[optB88-vdW] TaHfSeTe3 in Pm, -1% biaxial strain in the (001) plane: density of states within about 0.2 eV of the Fermi energy = 0.461 states/eV per atom
[r2SCAN] NbCo4Ti5 in P4/mmm, on the lattice of NbCo4Al5: density of states within about 0.2 eV of the Fermi energy = 0.659 states/eV per atom, DOS spin polarization near E_F = 40.82 %, max. atomic spin moment m_s = 1.134 Bohr magnetons
[r2SCAN] NiAg3O6 in Cmmm: density of states within about 0.2 eV of the Fermi energy = 0.612 states/eV per atom
[rSCAN] B3N2As in P3m1: density of states within about 0.2 eV of the Fermi energy = 0.074 states/eV per atom
[HSE06] InAg2SbSe4 in I-4m2, -0.5% biaxial strain in the (001) plane: density of states within about 0.2 eV of the Fermi energy = 0.159 states/eV per atom
[HSE06] VGe2 (vanadium digermanide) in I4/mmm: density of states within about 0.2 eV of the Fermi energy = 0.319 states/eV per atom, average Fermi velocity = 6.535 10⁵ m/s, modulus of rigidity (Hill average) = 119.8 GPa, E_VRH = 285.9 GPa, second-order elastic constant C11 = 246.9 GPa, second-order elastic constant C12 = 135.9 GPa
[r2SCAN] In3Rh4Sc in R-3m, +2.25% shear strain between [1-100] and [0001] (remark: doubtful: the average over energy may be far from the value at the Fermi level itself, and can even change the other way): density of states within about 0.2 eV of the Fermi energy = 0.471 states/eV per atom
[PBEsol] Mn3Co4 in I4mm (remark: doubtful: two programs disagree under PBEsol): density of states within about 0.2 eV of the Fermi energy = 1.355 states/eV per atom, total energy with respect to the I4/mmm structure = 42.89 meV atom⁻¹
[r2SCAN] MoCo3Pt4 in I4/mmm: density of states within about 0.2 eV of the Fermi energy = 0.696 states/eV per atom, DOS spin polarization near E_F = -29.63 %, max. atomic spin moment m_s = 2.220 Bohr magnetons
[HSE06] Fe3Mn in Pmma, +1.5% uniaxial strain along [100]: density of states within about 0.2 eV of the Fermi energy = 0.360 states/eV per atom, DOS spin polarization near E_F = -46.59 %, max. atomic spin moment m_s = 3.584 Bohr magnetons
[PBEsol] BiY4Sb3 in Cmmm, at 4 GPa: density of states within about 0.2 eV of the Fermi energy = 0.152 states/eV per atom
[HSE06] PbHg2Te3 in P-3m1, at 1 GPa: density of states within about 0.2 eV of the Fermi energy = 0.213 states/eV per atom
[WC] SnSc4GeSe2 in P2/m: density of states within about 0.2 eV of the Fermi energy = 0.284 states/eV per atom
[SCAN] GaMg2Zr in I4/mmm, on the lattice of ZrIn2Ga: density of states within about 0.2 eV of the Fermi energy = 1.016 states/eV per atom, average Fermi velocity = 3.156 10⁵ m/s
[HSE06] Al3Cu2RhSc3 in P-62m: density of states within about 0.2 eV of the Fermi energy = 0.537 states/eV per atom
[OFR2] Ga2Sc4O in I4/mmm (remark: doubtful: the average over energy may be far from the value at the Fermi level itself, and can even change the other way): density of states within about 0.2 eV of the Fermi energy = 0.460 states/eV per atom
[AM05] PbFeBe4 in F-43m: density of states within about 0.2 eV of the Fermi energy = 0.185 states/eV per atom, modulus of rigidity (Hill average) = 38.47 GPa, E_VRH = 105.1 GPa, second-order elastic constant C11 = 244.8 GPa, second-order elastic constant C12 = 73.65 GPa, second-order elastic constant C44 = 21.02 GPa
[HISS] Co2Ag2Ir3 in Cm, -0.8% biaxial strain in the (001) plane: density of states within about 0.2 eV of the Fermi energy = 0.244 states/eV per atom, DOS spin polarization near E_F = 17.98 %, max. atomic spin moment m_s = 2.311 Bohr magnetons
[AM05] Co3MoW2 in Pmm2: density of states within about 0.2 eV of the Fermi energy = 1.167 states/eV per atom
[HSE06] Mg4Au3In in R-3m: density of states within about 0.2 eV of the Fermi energy = 0.231 states/eV per atom
[PBEsol] Sn2NiLa in Cmcm: density of states within about 0.2 eV of the Fermi energy = 0.478 states/eV per atom
[PBEsol] Mg5La2Si3 in P4mm: density of states within about 0.2 eV of the Fermi energy = 0.417 states/eV per atom
[rVV10] ordered Sn0.75Si0.25 in I-42d (remark: doubtful: the k-mesh, or the interpolation on it, may be too coarse): density of states within about 0.2 eV of the Fermi energy = 0.525 states/eV per atom
[vdW-DF2] Al6CoWTi in P2: density of states within about 0.2 eV of the Fermi energy = 0.637 states/eV per atom